DFT results

According to r2SCAN+rVV10, monoclinic MgAs2 (#14) has a volume of 26.5 Å³/atom.